the reaction Ir(C2H4)2(Cp)* → Ir(C2H4)(Cp)* + C2H4* on Ir(211) precovered with 4.4 CO per nm² (1.82 nm² of surface per periodic cell) was studied in harmonic transition-state theory on r2SCAN+rVV10//rev-vdW-DF2 (remark: the same calculation in rev-vdW-DF2 missed its lab check on clean surfaces' barriers; an adsorbate's ring lies on the surface, and has nearly left its metal; the barrier may be far too high, as the path may not begin at the reactant's lowest pose), where its log10 of the forward rate constant in s⁻¹ (200 °C) equals 0.4, its log10 of the forward rate constant in s⁻¹ (300 °C) equals 2.4, its log10 of the forward rate constant in s⁻¹ (400 °C) equals 3.8 and its log10 of the backward rate constant in s⁻¹ (300 °C, per site at unit coverages) equals -7.0.